| compound | symmetry | functional | result |
|---|---|---|---|
| Rh3Ta2 | Fdd2 | r²SCAN | calculated band gap in the presence of spin-orbit coupling 0.00 eV |
| Hg3SSe2Tl6 | C2/m | r2SCAN+rVV10 | resistivity–mean free path product along the worst axis 269 ×10⁻¹⁶ Ω m² |